Calculated properties

formula	space group	case	method	remark	EA [eV]
(010) Cd2 Mg1 S1 Te2 surface	Imm2	t_film = 13.2 Å	HISS	-	3.7
(010) Br2 H2 O2 Pb1 Sr1 surface	Cm	t_film = 10.1 Å	sX-LDA	-	2.4
InSbSe3	Pnma	(100) surface, 10.1 Å film	PBEsol+D3(BJ)	-	4.9
(100) As2 B2 Ga1 Sb1 surface	Imm2	t_film = 5.3 Å	DFT-HSE06	doubtful	4.9
(10-11) Ac2 S2 Te1 surface	P-3m1	t_film = 11.1 Å	DFT-PBEsol	-	1.7
(100) ordered In0.6Ga0.4P surface	Imm2	t_film = 8.0 Å	DFT (LDA)	-	4.2
(110) Ba1 I2 O6 surface	C2/c	t_film = 12.3 Å	vdW-DF-cx	-	2.6
InAlAsSb	P3m1	(11-20) surface, 10.8 Å film	DFT-PBEsol	-	4.0